Calculated properties

PbAg$_{2}$BaCl$_{6}$ (R3)
functional: r²SCAN+rVV10
E(VB) − E(VB−1): 0.00 eV

CuYKBr$_{5}$ (C2/c)
functional: r²SCAN+rVV10
E(VB) − E(VB−1): 0.00 eV

CaSO$_{3}$ (P2$_{1}$/c)
functional: r²SCAN
E(VB) − E(VB−1): 0.00 eV

MgCaSrCl$_{6}$ (P$\bar{3}$1c)
functional: r²SCAN+rVV10
E(VB) − E(VB−1): 0.00 eV